First-principles data

crystal & space group & case & theory & remark & result \\
\hline
TaN & P-62m & point defect I_i, another low site, I takes a site of N and pushes that atom out, I next to 5 Ta and 5 N, host Ta/N displaced off the lattice sites, 0.41 Å from the nearest ideal N site & RPBE on rescaled r2SCAN geometries & not checked against measurements; the small cell strains the interstitial, raising its energy & relative energy (above r2SCAN's most stable site, which has I next to 5 Ta and 5 N, host Ta/N displaced off the lattice sites; without zero-point energy) 0.07 eV \\
Nb2N & P-31m & point defect F_i, a further low-energy site, F surrounded by 6 Nb and 8 N, offset 2.18 Å from the closest undisplaced Nb position & r2SCAN+rVV10 on rescaled r2SCAN geometries & not checked against measurements & ΔE without ZPE vs. the lowest-energy r2SCAN site (F next to 4 Nb and 3 N) 0.30 eV \\
Mo3Si & Pm-3n & point defect S_i, a further low-energy site, S surrounded by 1 Si and 4 Mo, offset 1.33 Å from the closest undisplaced Si position & PBEsol on rescaled r2SCAN geometries & not checked against measurements & relative energy above the r2SCAN lowest-energy site, where S has 1 Si and 4 Mo nearest neighbors and host Si atoms are relaxed off their lattice sites, no ZPE 0.01 eV \\
Nb4N3 & I4/mmm & point defect O_i, additional low-lying site, O in 6-fold Nb coordination, offset by 2.07 Å from the nearest unrelaxed Nb position & r2SCAN+rVV10 on rescaled r2SCAN geometries & not checked against measurements; the lowest interstitial has a host atom off its site, which may take a high barrier to reach & relative energy above the r2SCAN lowest-energy site, where O has 6 Nb nearest neighbors and host N atoms are relaxed off their lattice sites, no ZPE 0.18 eV \\